crystal  case  theory  remark  result
m-HfO2 (110) slab in vacuum (P21/c, 8 cation layers)  with 3 HCl taken up on each face per 38 Å² cell  PBEsol on r2SCAN+rVV10 geometries  not checked against measurements; some molecules are loosely bound and turn easily; sensitive to the arrangement of H  absolute electrostatic potential energy difference between the vacuum regions on either side of the slab 0.05 eV
free-standing ZrO2 slab (parent phase: tetragonal P42/nmc, orientation: (101), cation layers: 5)  indexed on a 3.6 × 3.6 × 5.2 Å cell, with 3 H2O taken up on each face per 45 Å² cell  r2SCAN+rVV10  not checked against measurements; sensitive to the arrangement of H  absolute electrostatic potential energy difference between the vacuum regions on either side of the slab 0.00 eV; ionization energy shift with respect to the bare film (referenced to the bulk band edge, average of both faces) -1.09 eV
a free-standing (001) film of 6 cation layers cut from brookite (Pbca) TiO2  indexed on a 9.2 × 5.4 × 5.1 Å cell, with 5 HF taken up on each face per 50 Å² cell  r2SCAN+rVV10  not checked against measurements; some molecules are loosely bound and turn easily; sensitive to the arrangement of H  absolute electrostatic potential energy difference between the vacuum regions on either side of the slab 0.00 eV; ionization energy shift with respect to the bare film (referenced to the bulk band edge, average of both faces) 0.23 eV
free-standing (110) slab of polar orthorhombic (Pca21) Hf0.5Zr0.5O2 with 8 cation layers  polar axis c, Hf and Zr in alternate planes, with 2 H2O taken up on each face per 37 Å² cell  LDA on r2SCAN+rVV10 geometries  not checked against measurements; sensitive to the arrangement of H  absolute electrostatic potential energy difference between the vacuum regions on either side of the slab 0.13 eV
unsupported (010) thin film of β-phase (C2/m) Ga2O3 with a thickness of 10 cation layers  indexed on a 12.2 × 3.0 × 5.8 Å cell, with 3 HCl taken up on each face per 69 Å² cell  r2SCAN on r2SCAN+rVV10 geometries  not checked against measurements; sensitive to the arrangement of H  absolute electrostatic potential energy difference between the vacuum regions on either side of the slab 0.38 eV
free-standing α-Al2O3(10-10) thin film (corundum, R-3c, 12 cation layers)  indexed on a 4.8 × 4.8 × 13.0 Å cell, with 3 HCl taken up on each face per 62 Å² cell  PBEsol on r2SCAN+rVV10 geometries  not checked against measurements; sensitive to the arrangement of H  absolute electrostatic potential energy difference between the vacuum regions on either side of the slab 0.00 eV
free-standing (01-11) film of 6 cation layers cut from hexagonal (P-3m1) La2O3  indexed on a 3.9 × 3.9 × 6.1 Å cell, 2×1 cell, with 5 H2O taken up on each face per 55 Å² cell  r2SCAN on r2SCAN+rVV10 geometries  not checked against measurements; sensitive to the arrangement of H  absolute electrostatic potential energy difference between the vacuum regions on either side of the slab 0.00 eV
free-standing wz-GaN(11-20) (bulk space group P6_3mc, thickness of 10 cation layers)  with 4 H2O taken up on each face per 29 Å² cell  PBEsol on r2SCAN+rVV10 geometries  not checked against measurements; some molecules are loosely bound and turn easily; sensitive to the arrangement of H  absolute electrostatic potential energy difference between the vacuum regions on either side of the slab 0.01 eV